We ran GGA-PBEsol on the (010) facet of Ta$_2$Co$_3$Cu$_3$ [Cm, monoclinic] (7.2 Å film) and found that its E$_{vac}$ − E$_F$ is 4.61 eV.
We ran HSE on the (010) facet of Ta$_5$Pt [Cmmm, orthorhombic] (13.5 Å film) and found that its E$_{vac}$ − E$_F$ is 4.67 eV.
We ran HSE on the (11$\bar{2}$0) facet of Ti$_2$Ru$_4$PtAl$_3$ [R3m, rhombohedral] (4.3 Å film) and found that its E$_{vac}$ − E$_F$ is 4.64 eV.
When a nanosheet of NbMoSe$_3$Te [Pmn2$_1$, orthorhombic] (3 layers) is calculated with LDA (remark: doubtful), the E$_{vac}$ − E$_F$ is 5.71 eV.